First-principles data

Q: What does G0W0@ωB97X-D3(BJ)//ωB97X-D3(BJ) give for gaseous SiMe(NC4H8) (name: methyl(pyrrolidino)silicon) (remark: not checked against measurements)?
A: The vertical ionization energy from occupied level 14 (counted from the HOMO, degenerate levels as one) is 22.1 eV, the vertical ionization energy from occupied level 15 (counted from the HOMO, degenerate levels as one) is 23.5 eV, the vertical ionization energy from occupied level 16 (counted from the HOMO, degenerate levels as one) is 24.3 eV and the vertical ionization energy from occupied level 17 (counted from the HOMO, degenerate levels as one) is 28.1 eV.

Task: estimate the G0W0@ωB97X-D3(BJ)//ωB97X-D3(BJ) result for gaseous GaH3(NHMe2) (name: (dimethylamine)trihydridogallium) (remark: not checked against measurements).
Answer: vertical ionization energy from occupied level 14 (counted from the HOMO, degenerate levels as one) 29.7 eV